Calculated properties

| formula | space group | case | method | result |
|---|---|---|---|---|
| Ga2In4P3As3 | #8 | -2.25% strain along [001], no Poisson relaxation | HSE06@PBE | computed energy gap 1.05 eV |
| CoZrP | #189 | - | PBE | formation energy per atom -1.09 eV per atom |